| formula | symmetry | case | functional | result |
|---|---|---|---|---|
| monoclinic Mg2BaSb2 | C2/c | neutral oxygen at an interstitial site, 40-atom cell, μi = μi(pure element) | r²SCAN | defect formation energy -2.6 eV |
| monoclinic Pd5Ge(110) surface | C2/m | 4.4 Å slab | PET-MAD-S 1.6 (machine-learned potential) | surface energy γ 1.4 J m⁻² |